Simulation summary

Task: estimate the r2SCAN+U+rVV10 result for trigonal MnCaNaBr$_6$ (space group P312, No. 149).
Answer: Mn magnetic moment 4.18 μB and Br magnetic moment -0.05 μB

Task: estimate the DFT (r2SCAN) result for hexagonal Bi$_2$PdSc$_6$ (space group P-62m, No. 189).
Answer: Pd magnetic moment 0.12 μB and Bi magnetic moment -0.04 μB